Computed values

ZrTiFe2Ir2Al2 in #115 by r²SCAN => cohesive energy including spin-orbit coupling 5.62 eV atom⁻¹
NbIrCuAl in F-43m by r²SCAN => cohesive energy including spin-orbit coupling 5.60 eV atom⁻¹
VIrP in Pnma by r²SCAN => cohesive energy including spin-orbit coupling 5.60 eV atom⁻¹
Ti3IrAl2N in #227 by r²SCAN => cohesive energy including spin-orbit coupling 5.81 eV atom⁻¹
KLa2PtO5 in #127 by r²SCAN => cohesive energy including spin-orbit coupling 5.63 eV atom⁻¹
Na2TaCl6 in #14 by r²SCAN+rVV10 => cohesive energy including spin-orbit coupling 3.81 eV atom⁻¹
CaIr2P2 in P3221 by r²SCAN => cohesive energy including spin-orbit coupling 5.33 eV atom⁻¹
Mg2IrH7 in R-3m by r²SCAN => cohesive energy including spin-orbit coupling 2.99 eV atom⁻¹
Cu2HfS3 in P21/m by r²SCAN+rVV10 => cohesive energy including spin-orbit coupling 4.89 eV atom⁻¹
Rb3WH7 in Fmm2 by r²SCAN => cohesive energy including spin-orbit coupling 2.56 eV atom⁻¹
Rb2KWO3F3 in #42 by r²SCAN => cohesive energy including spin-orbit coupling 4.78 eV atom⁻¹
Hf4NiIr in #97 by r²SCAN => cohesive energy including spin-orbit coupling 6.38 eV atom⁻¹
HfH2S in R3m by r²SCAN => cohesive energy including spin-orbit coupling 4.40 eV atom⁻¹
Na2Pt(BO3)2 in #148 by r²SCAN => cohesive energy including spin-orbit coupling 5.28 eV atom⁻¹
K2Hf(OH)6 in R-3 by r²SCAN+rVV10 => cohesive energy including spin-orbit coupling 4.46 eV atom⁻¹
RbLiWS4 in #11 by r²SCAN+rVV10 => cohesive energy including spin-orbit coupling 4.28 eV atom⁻¹
KOsCl2F6 in #59 by r²SCAN+rVV10 => cohesive energy including spin-orbit coupling 3.61 eV atom⁻¹
K2MgPt2O6 in #12 by r²SCAN => cohesive energy including spin-orbit coupling 4.29 eV atom⁻¹
WO2Cl2 in #26 by r²SCAN+rVV10 => cohesive energy including spin-orbit coupling 5.04 eV atom⁻¹
C6H8F12N4Ta2 in P21/c by r²SCAN+rVV10 => cohesive energy including spin-orbit coupling 5.04 eV atom⁻¹
HfOsBe4 in F-43m by r²SCAN => cohesive energy including spin-orbit coupling 5.36 eV atom⁻¹
WNCl3 in #2 by r²SCAN+rVV10 => cohesive energy including spin-orbit coupling 4.29 eV atom⁻¹
Na2Ca2WO6 in #12 by r²SCAN => cohesive energy including spin-orbit coupling 5.43 eV atom⁻¹
Na5LaW4O16 in I41/a by r²SCAN => cohesive energy including spin-orbit coupling 5.79 eV atom⁻¹
Na2PtIr2S6 in C2/m by r²SCAN => cohesive energy including spin-orbit coupling 4.18 eV atom⁻¹
WN2 in #227 by r²SCAN => cohesive energy including spin-orbit coupling 6.01 eV atom⁻¹
C14H12Cl2N2O2Os in #15 by r²SCAN+rVV10 => cohesive energy including spin-orbit coupling 5.16 eV atom⁻¹
OsC4O4Cl2 in P42/mnm by r²SCAN+rVV10 => cohesive energy including spin-orbit coupling 5.60 eV atom⁻¹
RhRuTaO6 in #102 by r²SCAN => cohesive energy including spin-orbit coupling 5.83 eV atom⁻¹
Li2Pt3S4 in #14 by r²SCAN => cohesive energy including spin-orbit coupling 4.17 eV atom⁻¹
NbRhPt14 in #123 by r²SCAN => cohesive energy including spin-orbit coupling 5.42 eV atom⁻¹
La2Y3Ir2 in C2/m by r²SCAN => cohesive energy including spin-orbit coupling 5.29 eV atom⁻¹